compound; method; remark; energy of a form that breaks surface bonds, relative to the lowest intact form [eV]
Nb_3 cluster on α-cristobalite SiO2(101) functionalized with F at 4.9 per nm²; r²SCAN+rVV10; "this method missed its lab check; reactions weren't searched for, so a lower one may exist"; -2.16
Mn5 cluster on defective freestanding 1L-MoS2, with 1 of every 16 top-face S atoms missing; r²SCAN+rVV10; "this method missed its lab check; reactions weren't searched for, so a lower one may exist"; -1.24
Cu_6 on Si(100)-(2×1) fully terminated by H at one H per dimer atom; r²SCAN+rVV10; "this method missed its lab check; reactions weren't searched for, so a lower one may exist"; -2.06
a 4-atom Nb cluster on bare wurtzite ZnO(10-10); r²SCAN+rVV10; "this method missed its lab check; reactions weren't searched for, so a lower one may exist"; -3.19